DFT results

At the r2SCAN molecular dynamics level, a recoiling O atom in HfO2 (monoclinic baddeleyite structure, axes a < b < c, β = 99°, bonded to 4 Hf, 192-atom cell at 0 K, kicked about 3° off [-100], 43° from pointing at a bonded neighbour, on a line that passes 1.2 Å from the O atom 2.2 Å ahead) (remark: this method missed its lab check in oxides; may be off, as a trajectory didn't conserve energy well; from the kinematics of one head-on collision with a free atom) shows a minimum H ion energy to give the threshold recoil (for any lasting damage) of 88.3 eV, a minimum He ion energy to give the threshold recoil (for any lasting damage) of 30.8 eV, a minimum B ion energy to give the threshold recoil (for any lasting damage) of 20.5 eV, a minimum F ion energy to give the threshold recoil (for any lasting damage) of 19.8 eV, a minimum Ar ion energy to give the threshold recoil (for any lasting damage) of 24.1 eV and a minimum As ion energy to give the threshold recoil (for any lasting damage) of 34.0 eV.

According to r2SCAN molecular dynamics, a PKA on the O sublattice of aluminum(III) oxide (Al2O3) (corundum lattice, 190-atom box at 0 K, struck atom with 4 bonds to Al, knock-on direction tilted roughly 3° from [10-10], 39° from heading straight at a bonded atom, O atom 2.9 Å ahead lying 0.2 Å off the initial line of flight) (remark: this method missed its lab check in oxides; from the kinematics of one head-on collision with a free atom) has a minimum H ion energy to give the threshold recoil (for any lasting damage) of 241 eV, a minimum He ion energy to give the threshold recoil (for any lasting damage) of 84.0 eV, a minimum B ion energy to give the threshold recoil (for any lasting damage) of 55.9 eV, a minimum F ion energy to give the threshold recoil (for any lasting damage) of 54.2 eV, a minimum Ar ion energy to give the threshold recoil (for any lasting damage) of 65.9 eV and a minimum As ion energy to give the threshold recoil (for any lasting damage) of 92.8 eV.

At the r2SCAN molecular dynamics level, a PKA on the Si sublattice of elemental silicon (Si) in Fd-3m, No. 227 ([0.84 -0.49 -1] recoil in a 144-atom cell at 0 K, 4-fold Si coordination, launched 15° from the vector to a bonded neighbour, initial line of flight passing 0.6 Å from the Si atom 2.3 Å ahead) (remark: not checked against measurements; may be too low, as the damage wasn't relaxed; from the kinematics of one head-on collision with a free atom) shows a minimum H ion energy to give the threshold recoil (for any lasting damage) of 102 eV, a minimum He ion energy to give the threshold recoil (for any lasting damage) of 31.4 eV, a minimum B ion energy to give the threshold recoil (for any lasting damage) of 17.1 eV, a minimum F ion energy to give the threshold recoil (for any lasting damage) of 14.2 eV, a minimum Ar ion energy to give the threshold recoil (for any lasting damage) of 14.1 eV and a minimum As ion energy to give the threshold recoil (for any lasting damage) of 17.3 eV.